Simulation summary

PBE0@PBE predicts that berlinite (AlPO4) (P3121) has a calculated min. direct gap of 8.695 eV.
HSE06 hybrid DFT predicts that tetragonal InScYN3 (I4mm, #107) has a calculated min. direct gap of 1.774 eV.
HSE06 hybrid DFT predicts that tetragonal PbTiO3 (P4mm) has a calculated min. direct gap of 3.576 eV.
HSE06@PBE predicts that monoclinic ZrHgY2O6 (P21/c, #14) has a calculated min. direct gap of 3.910 eV.
DFT-LDA gives rhombohedral Ru4GeSi3 (R3, #146) (-2.4% axial strain in the [0001] direction) (remark: doubtful: the gap is so narrow that the bands may be crossed or inverted) a calculated min. direct gap of 0.252 eV.
GGA-PBEsol predicts that rhombohedral Sn2ZnHgO6 (R3, #146) ((0001) plane strained biaxially by +2.4%, remaining dimensions unchanged) has a calculated min. direct gap of 0.386 eV.
HSE06 hybrid DFT predicts that cubic Sr4Te3Se (Pm-3m, #221) has a calculated min. direct gap of 2.645 eV.
HSE06 hybrid DFT gives an atomically thin sheet of GeBiSbS4 a calculated min. direct gap of 0.740 eV.
HSE06 hybrid DFT predicts that trigonal GeBi3SbSe7 (P3m1, #156) has a calculated min. direct gap of 0.723 eV.
PBE+D3(BJ) predicts that SnBeS2 (Cm) has a calculated min. direct gap of 2.179 eV.
PBEsol+D3(BJ) predicts that tetragonal Na4Cl3Br (I4/mmm, #139) (+1.5% (100) biaxial strain) has a calculated min. direct gap of 4.439 eV.
GGA-PBE predicts that trigonal Zn5MgO6 (P3m1, #156) ((10-10) plane strained biaxially by +1.6%, remaining dimensions unchanged) has a calculated min. direct gap of 0.885 eV.
GGA-PBEsol gives Zr4O7Te (Pmm2) (-2.4% uniaxial strain along [010]) (remark: doubtful: the gap is so narrow that the bands may be crossed or inverted) a calculated min. direct gap of 0.022 eV.
WC predicts that half-Heusler ScNiSb (F-43m) has a calculated min. direct gap of 1.302 eV.
HSE06+D4 predicts that orthorhombic Ag2S (Cmcm, #63) (remark: doubtful: the step to a band edge, which was taken from another method's bands, may not hold here) has a calculated min. direct gap of 1.677 eV. When Ag2S (P21/c) is measured, the band gap is 1.03 eV.
PBE0@PBE predicts that rock-salt ZnO (Fm-3m) (-2% biaxial strain in the (111) plane) has a calculated min. direct gap of 4.173 eV. Measurements on unstrained ZnO (P63mc) find a band gap of 3.37 eV (300 K).